Relaxed structures from a DFT study of a Si vacancy near the interface of SiO2 on 4H-SiC(1-100)

They can include metastable forms and reference structures, such as a clean host or a free molecule. Learned potentials proposed many of the starting structures, and made any amorphous part.

A periodic cell (C80H4O69Si111, charge -2), relaxed in r2SCAN:
264
Lattice="12.3112 0 0 0 10.0772 0 -0.1149 0.7693 25.09" pbc="T T T"
C 4.617 7.193 0.146
Si 7.636 5.166 0.191
Si 4.541 5.279 0.175
C 7.774 7.07 0.197
C 1.502 7.185 0.234
H 3.047 10.026 0.155
Si 1.489 5.294 0.315
Si 10.761 5.144 0.352
C 10.755 7.036 0.368
C 6.085 4.576 1.046
Si 6.107 2.691 1.131
Si 3.038 2.782 1.122
C 9.164 4.541 1.123
Si 3.068 7.764 1.131
Si 6.176 7.772 1.05
C 6.183 9.655 1.135
Si -0.004 2.652 1.157
Si 9.197 2.696 1.221
C 0.001 4.538 1.171
C 3.045 4.677 1.179
Si 9.226 7.759 1.195
Si 12.292 7.762 1.185
C 3.056 9.632 1.181
C 12.245 9.64 1.179
C 9.205 9.654 1.161
Si 1.512 0.195 2.034
Si 4.611 0.202 2.005
C 1.54 2.088 2.022
C 4.564 2.101 1.993
Si 7.676 0.19 2.077
Si 10.735 0.187 2.089
C 7.643 2.087 2.055
C 10.754 2.082 2.062
C 6.159 7.115 2.841
Si 6.117 5.216 2.879
Si 9.189 5.213 2.92
C 3.064 7.137 2.91
C 9.216 7.109 2.938
C 12.295 7.103 2.936
Si 3.052 5.249 2.952
Si 12.292 5.202 2.954
Si 1.522 2.705 3.821
Si 4.578 2.707 3.8
Si 7.659 2.706 3.826
Si 10.752 2.705 3.835
C 1.519 4.595 3.838
C 4.591 4.597 3.801
C 7.649 4.594 3.793
C 10.735 4.592 3.811
Si 1.522 7.747 3.829
Si 4.614 7.748 3.782
Si 7.673 7.737 3.809
Si 10.756 7.733 3.84
C 1.513 9.636 3.8
C 4.62 9.637 3.769
C 7.678 9.625 3.82
C 10.745 9.623 3.833
Si 3.077 0.179 4.665
Si 6.139 0.183 4.7
Si 9.21 0.184 4.722
Si 12.288 0.186 4.714
C -0.022 2.087 4.704
C 3.055 2.078 4.694
C 6.121 2.078 4.682
C 9.206 2.083 4.701
Si 1.503 5.224 5.629
Si 4.585 5.215 5.594
Si 7.659 5.227 5.589
Si 10.74 5.224 5.606
C 1.516 7.116 5.6
C 4.609 7.107 5.56
C 7.672 7.118 5.576
C 10.747 7.112 5.6
C 3.105 9.598 6.4
Si -0.024 2.704 6.506
Si 3.034 2.692 6.495
Si 6.127 2.698 6.464
Si 9.214 2.71 6.49
C 3.043 4.588 6.504
C 6.119 4.585 6.46
C 9.199 4.599 6.475
C 12.27 4.601 6.505
Si 3.071 7.724 6.482
Si 6.141 7.741 6.473
Si 12.276 7.745 6.506
Si 9.211 7.758 6.492
C -0.026 9.617 6.462
C 6.15 9.629 6.463
C 9.22 9.643 6.464
C 1.499 1.998 7.311
C 4.59 2.066 7.323
C 7.668 2.084 7.347
Si 1.563 10.194 7.263
Si 4.607 10.243 7.348
C 10.75 2.103 7.38
Si 7.694 10.264 7.373
Si 10.764 10.273 7.416
Si 6.107 5.223 8.239
C 6.147 7.11 8.235
Si 3.002 5.215 8.316
Si 9.19 5.258 8.263
Si 12.247 5.258 8.309
C 3.04 7.148 8.28
C 9.202 7.133 8.255
C 12.267 7.175 8.289
C 1.655 9.784 9.047
Si 4.571 2.696 9.083
Si 7.665 2.72 9.126
C 7.641 4.607 9.094
Si 4.626 7.724 9.138
Si 7.682 7.772 9.147
C 4.668 9.595 9.108
C 10.65 9.645 9.091
C 7.693 9.655 9.145
Si 1.414 1.763 9.169
Si 10.746 2.751 9.166
C 4.585 4.591 9.167
C 1.432 4.703 9.188
C 10.694 4.653 9.203
Si 10.735 7.832 9.194
Si 1.476 7.884 9.186
C 3.086 1.976 9.933
C 6.107 2.082 9.954
C 9.197 2.113 10.017
Si 3.161 10.171 10.021
Si 6.161 10.27 9.989
Si 9.275 10.301 10.044
C -0.014 2.367 10.092
Si 7.641 5.26 10.841
Si 1.452 5.284 10.925
C 4.66 7.121 10.931
C 7.682 7.158 10.933
Si 4.63 5.232 10.983
Si 10.714 5.308 11.022
C 1.5 7.197 10.96
C 10.717 7.197 10.998
Si 3.006 2.71 11.59
Si 6.06 2.689 11.708
C 3.015 4.605 11.742
Si 9.215 2.713 11.789
C 9.114 4.592 11.771
Si 3.099 7.716 11.79
Si 6.173 7.821 11.822
C 3.088 9.569 11.808
C 6.147 9.694 11.759
C 9.231 9.732 11.847
Si -0.013 2.78 11.928
C 6.198 4.566 11.853
C 12.252 4.682 11.943
Si -0.045 7.864 11.873
Si 9.191 7.862 11.867
C -0.018 9.617 12.168
C 1.606 2.072 12.645
C 4.506 2.111 12.585
C 7.6 2.138 12.627
Si 4.595 10.291 12.65
C 10.729 2.135 12.716
Si 1.547 10.24 12.71
Si 7.662 10.348 12.665
Si 10.79 10.329 12.831
O 8.685 4.97 13.149
O 3.284 6.928 13.244
O 12.183 7.082 13.341
Si 7.144 4.466 13.508
Si 2.973 5.339 13.45
O 6.382 7.504 13.458
O 8.976 7.587 13.507
Si 0.065 5.508 13.618
H 10.66 2.561 13.726
O 2.111 2.588 13.94
O 7.303 2.858 13.886
Si 3.753 2.792 14.108
H 4.678 9.848 14.056
O 1.551 5.263 14.213
O 7.587 9.739 14.189
O 4 4.419 14.338
Si 7.656 8.113 14.319
O 1.955 9.873 14.278
O 10.634 10.004 14.479
O 11.376 5.051 14.817
O 6.646 5.139 14.865
O 4.17 2.085 15.487
Si 1.786 9.077 15.648
O 2.777 7.777 15.761
O 7.66 7.821 15.923
O 0.237 8.627 15.854
Si 11.151 9.462 15.898
Si 11.316 4.658 16.37
Si 6.091 5.176 16.37
O 11.009 3.069 16.479
O 5.068 6.434 16.465
O 9.994 8.622 16.648
Si 3.978 7.554 16.826
O 2.253 10.094 16.849
O 11.477 0.576 16.946
Si 4.178 2.85 16.905
O 5.462 3.803 16.954
O 2.935 3.868 17.104
O 10.1 5.425 17.098
O 4.626 9.048 17.113
O 0.418 4.92 17.167
Si 8.519 8.337 17.229
O 7.391 5.265 17.289
Si 11.684 2.029 17.513
O 0.928 2.415 17.745
Si 1.514 3.923 17.845
Si 3.594 10.168 17.754
O 4.175 1.597 17.947
Si 8.776 5.526 18.018
O 7.791 9.632 17.959
O 3.252 7.127 18.224
O 8.658 7.134 18.355
O 11.027 2.212 18.977
O 8.877 4.364 19.173
O 3.246 9.615 19.247
O 1.796 4.328 19.386
Si 8.029 10.2 19.489
Si 3.357 8.024 19.567
O 9.606 9.81 19.621
O 7.891 1.783 19.787
O 4.837 7.745 20.149
Si 8.554 3.244 20.33
O 11.718 8.179 20.339
O 2.106 7.615 20.484
O 7.026 9.312 20.469
Si 11.275 2.185 20.572
Si 10.687 9.387 20.739
Si 1.205 4.351 20.885
O 11.544 0.657 21.056
O 9.888 2.791 21.143
O 0.19 3.104 21.072
O 0.394 5.754 21.064
Si 0.627 7.359 21.07
Si 6.125 8.061 21.065
O 6.953 6.673 21.239
O 7.768 4.171 21.448
O 2.449 4.158 21.94
O 9.688 8.966 21.931
Si 7.81 5.642 22.166
O 9.254 6.417 22.345
O 5.5 8.337 22.524
O 0.623 7.912 22.575
Si 9.387 7.886 23.063
O 2.946 8.966 23.107
Si 2.752 4.515 23.492
Si 1.417 8.797 23.65
Si 4.484 8.928 23.612
O 4.104 5.424 23.747
O 7.319 5.47 23.712
O 0.783 10.313 23.676
O 4.979 10.496 23.716
O 7.66 0.905 23.837
O 10.506 0.876 23.873
O 1.465 5.429 23.899
O 8.007 8.236 23.888
H 10.705 5.499 24.031
O 10.662 8.127 24.038
Si 6.184 1.118 24.541
Si 11.993 1.042 24.56
Si 9.081 1.208 24.591
O 2.867 3.264 24.557
O 5.969 2.728 24.733
O -0.084 2.661 24.758
O 9.089 2.83 24.803

A periodic cell (C80H4O69Si111, charge -2), relaxed in r2SCAN:
264
Lattice="12.3112 0 0 0 10.0772 0 -0.1149 0.7693 25.09" pbc="T T T"
C 4.615 7.202 0.148
Si 7.635 5.173 0.19
Si 4.54 5.288 0.173
C 7.772 7.077 0.199
C 1.5 7.193 0.234
H 3.044 10.037 0.161
Si 1.489 5.303 0.314
Si 10.76 5.152 0.352
C 10.753 7.044 0.369
C 6.085 4.584 1.045
Si 6.107 2.699 1.131
Si 3.038 2.791 1.121
C 9.164 4.548 1.123
Si 3.066 7.774 1.132
Si 6.174 7.781 1.052
C 6.179 9.664 1.142
Si -0.006 2.66 1.157
Si 9.195 2.704 1.222
C 0 4.546 1.169
C 3.045 4.686 1.177
Si 9.224 7.767 1.197
Si 12.29 7.77 1.186
C 3.054 9.642 1.185
C 12.243 9.648 1.183
C 9.203 9.662 1.167
Si 1.509 0.204 2.039
Si 4.605 0.213 2.013
C 1.538 2.097 2.021
C 4.564 2.111 1.992
Si 7.673 0.198 2.083
Si 10.733 0.195 2.094
C 7.643 2.095 2.056
C 10.753 2.09 2.062
C 6.157 7.126 2.842
Si 6.119 5.227 2.876
Si 9.19 5.221 2.919
Si 3.054 5.261 2.949
C 3.062 7.149 2.911
C 9.215 7.118 2.94
C 12.294 7.112 2.937
Si 12.291 5.211 2.952
Si 1.521 2.716 3.817
Si 4.581 2.72 3.797
Si 7.66 2.713 3.827
Si 10.75 2.711 3.835
C 1.52 4.607 3.834
C 4.595 4.611 3.796
C 7.652 4.602 3.793
C 10.735 4.6 3.809
Si 7.67 7.745 3.812
Si 10.754 7.742 3.842
Si 1.52 7.759 3.83
Si 4.611 7.764 3.784
C 1.508 9.647 3.806
C 7.673 9.633 3.828
C 10.743 9.63 3.839
C 4.61 9.652 3.781
Si 3.062 0.195 4.686
Si 6.132 0.194 4.707
Si 9.208 0.187 4.729
Si 12.287 0.193 4.725
C -0.022 2.092 4.699
C 3.055 2.092 4.684
C 6.121 2.09 4.682
C 9.206 2.086 4.705
Si 1.51 5.238 5.622
Si 4.594 5.238 5.585
Si 7.665 5.234 5.589
Si 10.742 5.234 5.603
C 1.515 7.132 5.602
C 4.603 7.134 5.562
C 7.669 7.126 5.578
C 10.748 7.124 5.603
C 3.063 9.647 6.437
Si -0.03 2.713 6.491
Si 3.046 2.715 6.471
Si 6.13 2.711 6.465
Si 9.219 2.706 6.495
C 3.061 4.606 6.482
C 6.125 4.6 6.458
C 9.206 4.596 6.471
C 12.272 4.605 6.49
Si -0.03 7.758 6.515
Si 3.06 7.762 6.488
Si 6.136 7.755 6.476
Si 9.208 7.755 6.498
C -0.026 9.64 6.48
C 6.136 9.642 6.471
C 9.211 9.641 6.477
C 1.507 2.094 7.339
C 4.593 2.088 7.321
C 7.669 2.086 7.35
C 10.754 2.092 7.385
Si 1.511 10.275 7.375
Si 4.587 10.266 7.356
Si 7.682 10.266 7.377
Si 10.764 10.266 7.419
Si 6.123 5.234 8.238
C 6.14 7.126 8.239
Si 3.054 5.239 8.282
Si 9.204 5.234 8.262
Si 12.263 5.238 8.29
C 3.061 7.128 8.265
C 9.191 7.105 8.253
C 12.268 7.126 8.283
C 1.636 9.607 9.039
Si 1.48 2.686 9.13
Si 4.593 2.712 9.085
Si 7.673 2.707 9.132
C 1.503 4.61 9.134
C 7.653 4.596 9.095
Si 4.611 7.751 9.142
Si 7.678 7.761 9.15
C 4.606 9.631 9.12
C 7.677 9.643 9.145
C 10.62 9.579 9.09
Si 10.77 2.697 9.194
C 4.611 4.602 9.162
C 10.72 4.615 9.201
Si 1.489 7.791 9.167
Si 10.733 7.774 9.198
C 3.06 2.062 9.907
C 6.112 2.078 9.959
C 9.199 2.085 10.024
Si 3.02 10.242 10.006
Si 6.13 10.27 9.995
C 0 2.277 10.096
Si 9.262 10.277 10.065
Si 7.647 5.245 10.844
Si 1.468 5.254 10.913
C 1.494 7.147 10.943
C 4.651 7.125 10.929
C 7.674 7.143 10.936
Si 4.637 5.233 10.98
Si 10.722 5.27 11.019
C 10.705 7.159 10.999
Si 3.017 2.704 11.606
Si 6.059 2.681 11.714
C 3.026 4.598 11.742
Si 9.216 2.688 11.796
C 9.117 4.566 11.77
Si 3.083 7.717 11.773
Si 6.164 7.812 11.823
C 3.053 9.58 11.792
C 6.129 9.684 11.761
Si -0.021 2.723 11.896
C -0.049 4.639 11.924
C 6.2 4.559 11.856
Si -0.055 7.824 11.861
Si 9.182 7.836 11.872
C 9.214 9.706 11.857
C -0.043 9.573 12.187
C 1.603 2.057 12.641
C 4.506 2.098 12.591
C 7.596 2.123 12.632
Si 4.569 10.278 12.64
C 10.727 2.104 12.723
Si 1.527 10.227 12.711
Si 7.644 10.332 12.671
Si 10.771 10.302 12.845
O 8.69 4.953 13.148
O 3.269 6.934 13.233
O 12.184 7.039 13.327
Si 2.975 5.341 13.446
Si 7.149 4.455 13.511
O 6.374 7.491 13.459
O 8.967 7.568 13.514
Si 0.072 5.465 13.603
H 10.667 2.534 13.731
O 2.106 2.573 13.939
O 7.3 2.846 13.89
H 4.644 9.824 14.044
Si 3.745 2.784 14.112
O 1.557 5.244 14.21
O 7.572 9.723 14.194
O 4.001 4.413 14.332
Si 7.647 8.097 14.323
O 1.924 9.863 14.282
O 10.619 9.984 14.493
O 11.38 5.009 14.801
O 6.655 5.13 14.87
O 4.159 2.078 15.491
Si 1.773 9.063 15.652
O 2.771 7.767 15.761
O 7.654 7.809 15.929
O 0.228 8.608 15.864
Si 11.144 9.446 15.91
Si 11.305 4.639 16.359
Si 6.086 5.168 16.371
O 10.995 3.052 16.486
O 5.062 6.427 16.458
O 9.988 8.608 16.662
Si 3.973 7.547 16.825
O 2.244 10.083 16.849
Si 4.168 2.845 16.908
O 11.474 0.562 16.956
O 5.453 3.795 16.951
O 2.927 3.867 17.108
O 10.082 5.413 17.071
O 4.619 9.043 17.112
O 0.403 4.909 17.161
Si 8.512 8.325 17.236
O 7.376 5.257 17.304
Si 11.68 2.017 17.518
O 0.924 2.408 17.742
Si 1.503 3.918 17.843
Si 3.584 10.161 17.753
O 4.163 1.591 17.949
Si 8.773 5.515 18.013
O 7.786 9.621 17.965
O 3.252 7.119 18.226
O 8.657 7.121 18.359
O 11.03 2.206 18.984
O 8.886 4.354 19.167
O 3.238 9.608 19.246
O 1.78 4.328 19.385
Si 8.027 10.196 19.491
Si 3.354 8.017 19.567
O 9.606 9.809 19.621
O 7.891 1.78 19.787
O 4.834 7.744 20.151
Si 8.556 3.241 20.329
O 11.715 8.177 20.34
O 2.104 7.606 20.486
O 7.024 9.311 20.472
Si 11.275 2.181 20.578
Si 10.686 9.386 20.74
Si 1.199 4.351 20.888
O 11.544 0.653 21.062
O 9.886 2.786 21.147
O 0.188 3.102 21.081
O 0.388 5.753 21.072
Si 0.624 7.359 21.073
Si 6.122 8.062 21.067
O 6.95 6.674 21.241
O 7.771 4.174 21.444
O 2.448 4.163 21.939
O 9.685 8.969 21.931
Si 7.81 5.644 22.165
O 9.253 6.421 22.344
O 5.496 8.342 22.526
O 0.622 7.918 22.575
Si 9.385 7.89 23.064
O 2.944 8.974 23.107
Si 2.752 4.523 23.49
Si 1.415 8.805 23.65
Si 4.482 8.935 23.613
O 4.104 5.432 23.745
O 7.32 5.473 23.712
O 0.78 10.32 23.678
O 4.977 10.502 23.719
O 7.657 0.908 23.843
O 10.503 0.881 23.878
O 1.466 5.438 23.897
O 8.005 8.241 23.889
H 10.704 5.507 24.03
O 10.66 8.133 24.039
Si 6.181 1.125 24.546
Si 11.991 1.048 24.563
Si 9.079 1.214 24.595
O 2.866 3.272 24.557
O 5.969 2.735 24.733
O -0.086 2.668 24.757
O 9.087 2.837 24.804

A periodic cell (C80H4O69Si111, charge +1, net moment 1 μB), relaxed in r2SCAN:
264
Lattice="12.3112 0 0 0 10.0772 0 -0.1149 0.7693 25.09" pbc="T T T"
Si 7.627 5.166 0.184
Si 4.535 5.274 0.174
C 7.766 7.071 0.213
C 1.498 7.179 0.242
C 4.615 7.188 0.158
H 3.051 10.03 0.189
Si 1.487 5.289 0.315
Si 10.755 5.142 0.35
C 10.748 7.034 0.375
Si 3.035 2.781 1.127
C 9.158 4.54 1.134
C 6.083 4.574 1.062
Si 3.065 7.76 1.13
Si 6.169 7.771 1.063
Si 12.303 2.649 1.164
Si 6.103 2.691 1.154
Si 9.191 2.697 1.235
C -0.005 4.534 1.18
C 3.042 4.674 1.191
Si 9.22 7.757 1.204
Si 12.289 7.758 1.184
C 3.053 9.628 1.212
C 12.242 9.636 1.203
C 6.174 9.654 1.183
C 9.198 9.652 1.193
Si 1.507 0.192 2.048
Si 4.598 0.202 2.041
C 1.536 2.085 2.041
C 4.556 2.1 2.024
Si 7.675 0.188 2.108
Si 10.73 0.184 2.103
C 7.642 2.084 2.088
C 10.75 2.079 2.083
Si 6.117 5.216 2.882
Si 9.186 5.211 2.918
Si 12.29 5.199 2.95
C 3.063 7.137 2.926
C 6.155 7.116 2.869
C 12.293 7.099 2.949
Si 3.054 5.249 2.951
C 9.214 7.107 2.958
Si 1.52 2.705 3.82
Si 4.575 2.708 3.813
Si 7.659 2.704 3.844
Si 10.749 2.702 3.839
C 1.519 4.593 3.849
C 4.591 4.598 3.82
C 7.653 4.592 3.816
C 10.734 4.588 3.824
Si 1.521 7.744 3.825
Si 7.673 7.734 3.822
Si 10.755 7.729 3.839
Si 4.609 7.751 3.793
C 1.507 9.632 3.834
C 4.597 9.64 3.834
C 7.681 9.623 3.875
C 10.744 9.618 3.866
Si 3.042 0.181 4.725
Si 6.131 0.184 4.727
Si 12.288 0.18 4.725
C -0.022 2.078 4.718
C 3.042 2.077 4.724
C 6.118 2.079 4.711
C 9.214 2.076 4.739
Si 9.223 0.178 4.759
Si 1.513 5.225 5.616
Si 4.594 5.226 5.592
Si 7.665 5.226 5.594
Si 10.742 5.223 5.597
C 1.519 7.117 5.615
C 4.602 7.124 5.589
C 7.677 7.118 5.607
C 10.753 7.112 5.617
Si -0.029 2.708 6.477
Si 3.045 2.703 6.49
Si 6.128 2.703 6.472
Si 9.212 2.704 6.504
C 3.054 4.591 6.511
C 6.126 4.59 6.482
C 9.214 4.591 6.498
C 12.274 4.592 6.503
Si -0.024 7.734 6.5
Si 3.06 7.74 6.493
Si 6.14 7.744 6.486
Si 9.22 7.742 6.502
C -0.024 9.622 6.5
C 3.028 9.63 6.528
C 6.137 9.632 6.506
C 9.244 9.631 6.551
C 4.587 2.073 7.347
C 1.473 2.071 7.39
C 7.674 2.075 7.369
C 10.779 2.08 7.418
Si 1.466 10.248 7.427
Si 4.586 10.255 7.374
Si 7.686 10.258 7.389
Si 10.805 10.251 7.446
Si 6.128 5.222 8.247
Si 3.065 5.223 8.288
Si 9.208 5.231 8.268
Si 12.269 5.233 8.274
C -0.03 7.105 8.287
C 3.066 7.117 8.282
C 6.152 7.118 8.263
C 9.222 7.121 8.283
Si 1.473 2.74 9.127
Si 4.587 2.7 9.09
Si 7.676 2.704 9.126
C 7.667 4.589 9.115
C 4.57 9.617 9.142
Si 10.753 2.764 9.159
C 1.485 4.6 9.165
C 4.61 4.587 9.185
C 10.744 4.62 9.227
Si 1.509 7.72 9.161
Si 4.625 7.731 9.156
Si 7.688 7.747 9.167
Si 10.753 7.726 9.196
C 7.721 9.634 9.163
C 1.34 9.618 9.25
C 10.937 9.626 9.269
C 3.006 2.038 9.932
C 6.116 2.065 9.972
C 9.254 2.072 10.032
C -0.014 9.804 10.046
Si 3 10.213 10.028
Si 6.136 10.257 10.011
Si 9.295 10.258 10.061
Si 1.504 5.242 10.931
Si 7.654 5.234 10.861
C 1.538 7.113 10.934
C 4.675 7.109 10.941
C 7.69 7.129 10.95
Si 4.66 5.218 10.997
Si 10.718 5.264 11.036
C 10.719 7.139 11.003
Si 3.049 2.701 11.622
C -0.002 9.644 11.631
Si 6.08 2.674 11.725
Si 9.218 2.69 11.794
C 3.04 4.584 11.758
C 9.132 4.56 11.79
Si 3.124 7.693 11.783
Si -0.012 7.76 11.774
Si 6.183 7.796 11.846
C 3.085 9.564 11.794
C 6.148 9.67 11.776
C 9.231 9.684 11.833
C 6.218 4.545 11.874
Si 9.182 7.807 11.89
Si 0.013 2.843 12.047
C -0.033 4.684 11.953
C 1.624 2.037 12.647
C 4.523 2.085 12.592
C 7.622 2.11 12.635
Si 1.551 10.207 12.607
C 10.762 2.072 12.664
Si 4.598 10.272 12.661
Si 7.664 10.322 12.681
Si 10.802 10.271 12.68
O 8.713 4.935 13.161
O 3.295 6.926 13.237
O -0.041 7.154 13.303
Si 7.168 4.443 13.546
Si 3.003 5.339 13.466
O 6.388 7.489 13.472
O 8.979 7.557 13.518
Si 0.095 5.567 13.649
H 10.711 2.429 13.71
O 2.13 2.498 13.949
O 7.326 2.825 13.889
Si 3.782 2.771 14.131
O 1.612 9.659 14.13
H 4.613 9.818 14.068
O 1.572 5.257 14.206
O 7.629 9.716 14.193
O 10.93 9.787 14.239
O 4.015 4.397 14.325
Si 7.659 8.085 14.351
O 11.38 5.141 14.806
O 6.672 5.111 14.891
O 4.222 2.08 15.49
Si 1.734 8.997 15.611
O 2.772 7.746 15.707
Si 11.194 9.424 15.817
O 7.636 7.813 15.94
O 0.221 8.509 15.953
O 11.007 3.133 16.439
Si 11.322 4.718 16.377
Si 6.099 5.18 16.404
O 5.05 6.417 16.411
O 9.925 8.738 16.511
O 2.277 10.132 16.647
O 11.524 0.664 16.67
Si 3.967 7.534 16.805
Si 4.191 2.852 16.922
O 5.482 3.797 16.972
O 2.944 3.875 17.055
O 0.441 4.96 17.136
O 10.098 5.486 17.07
O 4.598 9.037 17.059
Si 8.51 8.387 17.226
O 7.385 5.332 17.32
Si 11.694 2.046 17.427
O 0.929 2.446 17.68
Si 3.551 10.16 17.673
Si 1.53 3.947 17.821
O 4.137 1.579 17.925
O 7.778 9.672 17.943
Si 8.792 5.574 18.026
O 3.246 7.099 18.194
O 8.711 7.192 18.337
O 11.033 2.097 18.892
O 3.113 9.59 19.126
O 8.902 4.394 19.15
O 1.828 4.346 19.356
Si 3.31 8.024 19.53
Si 8.016 10.223 19.489
O 9.585 9.791 19.613
O 7.893 1.806 19.77
O 4.797 7.822 20.126
Si 8.566 3.267 20.308
O 11.679 8.151 20.354
Si 11.287 2.152 20.498
O 2.074 7.606 20.456
O 7.007 9.329 20.453
Si 10.664 9.376 20.742
Si 1.214 4.336 20.854
O 0.215 3.071 20.963
Si 6.098 8.084 21.048
O 11.535 10.718 21.036
O 9.922 2.804 21.068
O 0.391 5.729 21.053
Si 0.604 7.338 21.067
O 6.918 6.685 21.222
O 7.789 4.191 21.432
O 2.435 4.138 21.939
O 9.666 8.997 21.95
Si 7.79 5.662 22.152
O 9.228 6.444 22.346
O 5.49 8.352 22.519
O 0.621 7.888 22.576
Si 9.369 7.905 23.07
O 2.938 8.961 23.119
Si 2.744 4.5 23.487
Si 1.407 8.785 23.644
Si 4.477 8.927 23.613
O 7.303 5.481 23.708
O 0.769 10.299 23.691
O 4.095 5.412 23.757
O 4.964 10.492 23.76
O 7.645 0.897 23.876
O 10.495 0.868 23.902
O 1.46 5.413 23.91
O 7.996 8.253 23.915
H 10.694 5.49 24.031
O 10.65 8.128 24.049
Si 11.986 1.034 24.569
Si 6.172 1.115 24.572
Si 9.071 1.204 24.611
O 2.863 3.256 24.573
O -0.088 2.654 24.776
O 5.961 2.725 24.768
O 9.08 2.826 24.826
